Computed values

The etch step (*Ge)GeBr3 + HCl(g) → *GeH + GeBr3Cl(g) (HCl breaking the last Ge-Ge back bond; once the site has reacted with 2 Br2) on Br-terminated Ge(100)-(2×1) (one Br per dimer atom) (1.28 nm² supercell) was studied in r2SCAN+rVV10 (remark: this method missed its lab check on barriers; a barrierless path may exist; a higher saddle may lie on the way; includes the strain of a crowded layer; may include the relief of strain in an etched pit; other bonds change too; the saddle covers only a later part of the step; the saddle covers only part of the step), where its activation energy of the reverse reaction starting from the adsorbed products equals 2.15 eV. Within PBEsol on HSE06 geometries, a carbon–magnesium defect pair (C(N)–Mg(Al)) in 2H-aluminum nitride (charge +1, spin 1/2, about C1 symmetry, nucleus: N with 4 Al at 1.85 to 1.90 Å, 3.09 Å from the atom with the most spin) (remark: this charge is never the stable one) is found to have an isotropic ¹⁴N hfcc of 6.26 MHz, a ¹⁴N anisotropic hyperfine constant b (A∥ = a + 2b) of 2.43 MHz, a ¹⁴N NQCC of -0.34 MHz and a ∫(ρ↑ − ρ↓) dV over the atom's Voronoi cell of 0.046 electrons. Ca,Nb-codoped polar orthorhombic HfO2 (Pca2₁) with 3.12% Ca and 6.25% Nb on the cation sites (stress-free cell, one SQS of composition Hf29Nb2CaO64, uniform +P to -P reversal, polar ↔ spacer layers) was studied in r2SCAN+rVV10 (remark: this method missed its lab check; another path to the same state is lower; real films switch at far lower fields), where its homogeneous-switching coercive field from the path's steepest slope, forward equals 15.2 MV/cm and its intrinsic coercive field for backward switching, from the steepest slope of the energy path equals 14.4 MV/cm. The band of the Al-O stretch of OH bonded to Al and In (mixed with the symmetric Al-C stretch of CH3 bonded to Al; 2 modes per cell) at the reacting site after the step O-H* + AlMe3 → O-AlMe2* + CH4 on amorphous InGaZnO4 with a surface OH density of 6.9 nm⁻² (1.2 nm² supercell) was studied in r2SCAN+rVV10 (remark: one small patch, and a learned potential made the glass; the product may have lower forms), where its d_avg of the bonds involved in the stretching mode equals 1.857 Å, its k_∥ (Cartesian, interatomic, along the bond) equals 8.8 eV/Å² and its share of the assigned vibration in the band equals 37 %. The ligand transfer O* + SF4 → O-SF3* + F*, which hands F to a top Cu atom (originally bonded to 3 O) on clean (111) surface of CuO (surface unit cell of 1.39 nm²) was studied in RPBE//r2SCAN+rVV10 (remark: not checked against measurements; its electronic state is in doubt; r2SCAN+rVV10 distorts this crystal's cell), where its energy change from the separated reactants to the product equals -0.03 eV. Within DFT-r2SCAN, an O atom (bonded to 1 In and 2 Ga at 1.84 to 2.39 Å) in amorphous indium gallium zinc oxide with an atomic ratio of In:Ga:Zn = 1:4:1 (defect-free, melt-quenched sample 3) (remark: such values missed their lab check; a learned potential made the glass) is found to have a NQCC C_Q for ¹⁷O of -5.20 MHz and an asymmetry parameter η of the electric field gradient tensor of 0.89. The etch step (*N)2(*NH)SiBr + HCl(g) → (*N)2(*NH)SiCl + HBr(g) (HCl replacing Br) on (0001)-oriented β-Si3N4 covered by NH2 and NH species at respective areal densities of 6.0 and 6.0 per nm² (1.50 nm² supercell) was studied in r2SCAN+rVV10 (remark: a lower adsorbed state, with the proton already passed, may exist), where its ZPE(adsorbed reactant state) − ZPE(separated reactants) equals 0.04 eV. Within PBEsol ΔSCF on r2SCAN+rVV10 geometries, a C atom (in a molecule with no bond to the surface; bonded to 2 H, C and Ru; one of 2 alike) of intact adsorbed (2,4-dimethylpentadienyl)(ethylcyclopentadienyl)ruthenium on a-Al2O3 (7.2 OH/nm²) (areal coverage of 0.90 per square nanometer) (remark: not checked against measurements; one small patch, and a learned potential made the glass; the surface is metastable, as it has a lower form) is found to have a core-level C 1s binding-energy shift (relative to C bonded to 2 H, C and Ru in gaseous Ru(EtCp)(dmpd)) of -0.32 eV. an isolated W adatom on Al(111) whose top layer contains Ag at a fraction of 1/4 was studied in transition-state theory on r2SCAN+rVV10 (remark: not checked against measurements; a lower site may have been missed; the adatom is metastable, as it's lower once it enters or rearranges the surface; functionals disagree on its spin; the added element's arrangement is assumed; the prefactor is assumed, and may be tenfold off), where its hopping rate per path in the easiest direction at 25 °C equals 650000 s⁻¹, its hopping rate per path in the easiest direction at 100 °C equals 2.1e+07 s⁻¹, its hopping rate per path in the easiest direction at 250 °C equals 1.1e+09 s⁻¹ and its hopping rate per path in the easiest direction at 400 °C equals 1.1e+10 s⁻¹. Within ωB97X-D3(BJ), the gas-phase ligand exchange Co(acac)2 + Si2H6 → CoH(acac) + CH3C(O)CHC(CH3)OSiH2SiH3 (acac: acetylacetonate) is found to have a S(products) − S(reactants) at 298 K and 1 bar of 39.2 J/(mol K) and a zero-point energy difference (products minus reactants) of -1.0 kJ mol⁻¹. a single Hf atom adsorbed on Ru(10-10) was studied in transition-state theory on RPBE with PBEsol's prefactor (remark: the same calculation in r2SCAN+rVV10 missed its lab check on barriers; the program warned about an electronic state; the slab's magnetism may be an artefact; only a scale, as the barrier is under 3 kT), where its hopping rate per path in the easiest direction at 25 °C equals 1e+11 s⁻¹, its hopping rate per path in the easiest direction at 100 °C equals 1.8e+11 s⁻¹, its hopping rate per path in the easiest direction at 250 °C equals 3.4e+11 s⁻¹ and its hopping rate per path in the easiest direction at 400 °C equals 4.8e+11 s⁻¹. Within harmonic transition-state theory on RPBE//rev-vdW-DF2, the reaction Hf(cyclo[C(CH2)CHCHCHCH])(MeCp)* → Hf(MeCp)* + cyclo[C(CH2)CHCHCHCH]* on Hf/N-terminated HfN(100) (remark: the barrier may be far too high, as the path may not begin at the reactant's lowest pose; DFT didn't follow the whole path) is found to have a log10(k_rev/s⁻¹) at 300 °C, per site at unit coverages of 3.7.